First-principles data

compound	system	functional	remark	bare-surface work function Φ$_{0}$ [eV]
uncoated θ-TaN(0001) whose outermost layer is Ta	ordered monolayer of the carboxylic acid C11H5F17O2 (R-COOH → RCOO* + ½ H2, R = 1H,1H,2H,2H-perfluorodecyl), 3.36 molecules/nm², 1 per cell	BEEF-vdW on rev-vdW-DF2 geometries	not checked against measurements	5.25
clean Ta(110)	ordered monolayer of the thiol C12H10S (R-SH → RS* + ½ H2, R = biphenyl-4-yl), 3.72 molecules/nm², 2 per cell	rev-vdW-DF2	not checked against measurements	4.98
clean Ir(111)	ordered monolayer of C6H6O (R-OH → RO* + ½ H2, R = phenyl), 5.24 molecules/nm², 2 per cell	r2SCAN+rVV10 on rev-vdW-DF2 geometries	not checked against measurements	5.64
clean Al(111)	ordered monolayer of the phosphonic acid C6H2F5O3P (R-PO(OH)2 → RPO3H* + ½ H2, R = pentafluorophenyl), 2.9 molecules/nm², 1 per cell	optB88-vdW on rev-vdW-DF2 geometries	not checked against measurements; noisy by about 0.05 eV	4.20